formula; symmetry; case; theory; remark; change in boron 1s binding energy from its perfect-crystal value [eV]; initial-state contribution to the B 1s core-level shift relative to the perfect crystal [eV]; core-hole screening component of the boron 1s XPS chemical shift vs. the defect-free crystal [eV]
h-BN; P63/mmc; Mg on B's site next to a vacancy of N, at the measured lattice, charge 0, atom: B with 2 N at 1.42 to 1.46 Å, 1.4 Å from the defect; r²SCAN ΔSCF; such values missed their lab check, which had only other elements; -0.02; 0.91; -0.93